With DFT (PBE), we obtain for Al2 As2 Ga2 In1 P3 (space group Cm, monoclinic) an enthalpy of mixing ΔH_mix from the Cm end members In₃Ga₂P₃As₂ and Al₃Ga₂P₃As₂ of 5.880 meV atom⁻¹.